First-principles data

r2SCAN+D4 run on Cs5AgI4 (I4/mmm) (remark: doubtful: differences from other cells or methods may come from unequal k-meshes, smearings or other settings) finished: ε_∞ (isotropic average) = 2.990